Calculated properties

* AlSb (P42/mnm), cell parameters taken from GaSb: DFT (r2SCAN) lowest Γ-point phonon frequency excluding acoustic modes (imaginary reported as negative) 10.05 cm^-1
* D022 VPt3: HSEsol lowest Γ-point phonon frequency excluding acoustic modes (imaginary reported as negative) 110.1 cm^-1